Calculated properties

PBEsol+SOC predicts that Rh₃BaB₂ (space group P6/mmm, hexagonal) has a density of states within about 0.2 eV of the Fermi level of 0.311 states/eV per atom.

r2SCAN+D3(BJ) predicts that ordered HfSe₁.₅Te₀.₅ (space group P3m1, trigonal) (under uniaxial strain of -1.5% in the [1-100] direction) has a density of states within about 0.2 eV of the Fermi level of 0.151 states/eV per atom, an energy relative to the unstrained cell of 1.997 meV/atom and a uniaxial stress, positive in tension of -1.604 GPa.

WC predicts that Ag4Sc (space group I4/m) has a density of states within about 0.2 eV of the Fermi level of 0.352 states/eV per atom.

LDA predicts that Cu₅Pt₃ (space group R-3m, rhombohedral) (remark: doubtful) has a density of states within about 0.2 eV of the Fermi level of 0.473 states/eV per atom.

LDA predicts that AlY₃N (space group Pm-3m, cubic) ((111) biaxial strain, ε = +1.6%) has a density of states within about 0.2 eV of the Fermi level of 0.378 states/eV per atom, an energy relative to the unstrained cell of 6.664 meV/atom and a mean in-plane stress, positive in tension of 3.240 GPa.

PBEsol predicts that MoWNbTa (space group I4/mmm, tetragonal) ((001) biaxial strain, ε = -0.5%) has a density of states within about 0.2 eV of the Fermi level of 0.601 states/eV per atom, an energy relative to the unstrained cell of 1.208 meV/atom and a mean in-plane stress, positive in tension of -2.257 GPa.

HSE06 predicts that Pt₄Ti₃ (space group I4/mmm, tetragonal) has a density of states within about 0.2 eV of the Fermi level of 0.493 states/eV per atom.

r2SCAN predicts that InTi₂ (space group P6₃/mmc, hexagonal) has a density of states within about 0.2 eV of the Fermi level of 1.191 states/eV per atom, a shear modulus (Hill average) of 57.82 GPa, a Young's modulus (Hill average) of 148.4 GPa, an elastic constant C11 of 201.6 GPa, an elastic constant C12 of 109.3 GPa and an elastic constant C13 of 44.25 GPa.

LDA predicts that MgP₃ (space group R-3m, rhombohedral) has a density of states within about 0.2 eV of the Fermi level of 0.320 states/eV per atom.

PBEsol gives ZrTa₂Si₂C₅ (space group P3m1, trigonal) a density of states within about 0.2 eV of the Fermi level of 0.371 states/eV per atom.

WC+SOC gives Ag₃LiY₂Ba₂ (space group I4mm, tetragonal) (ε = -1.5% along [001], all other strain components zero) a density of states within about 0.2 eV of the Fermi level of 0.908 states/eV per atom.

r2SCAN gives Hf₂NSe (space group P6₃/mmc, hexagonal) a density of states within about 0.2 eV of the Fermi level of 0.393 states/eV per atom.